Simulation summary

the MAX-phase GaZr<sub>2</sub>C(10-10) surface was studied in r2SCAN, where its electron work function equals 3.34 eV.